First-principles data

PBE+D3(BJ) predicts that ordered W0.5Mo0.5Se2 (P2_1/m, monoclinic) has a mean bond length between the Se site and its 3 nearest neighbours of 2.566 Å.